We ran DFT-PBEsol on tetragonal Mg2NaKAs2 [P4mm] and found that its E_form is -0.64 eV atom⁻¹.
When tetragonal Ga2ZnRu [P4/mmm] is calculated with DFT (r2SCAN) (remark: doubtful: it relaxed to a cell whose proportions differ from the given one's by over 8%), the E_form is -0.09 eV atom⁻¹.
When BaCu2 [Fd-3m] is calculated with DFT-PBEsol, the E_form is 0.15 eV atom⁻¹.
We ran DFT (r2SCAN) on orthorhombic MoNbGe2Si2 [Amm2] and found that its E_form is -0.27 eV atom⁻¹.
When hexagonal Al3AuHf3Si2 [P-62m] is calculated with hybrid DFT (HSE06) (remark: doubtful: it includes the strain energy of another functional's geometry), the E_form is -0.55 eV atom⁻¹.
When cubic V3Ti [Fm-3m] is calculated with RPA@r2SCAN, the E_form is 0.06 eV atom⁻¹.
When Au5Al [P-62m] is calculated with hybrid DFT (HSE06) (remark: doubtful: it includes the strain energy of another functional's geometry), the E_form is -0.15 eV atom⁻¹.
When orthorhombic Cd3S2Se [Immm] is calculated with r2SCAN-L, the E_form is -0.68 eV atom⁻¹.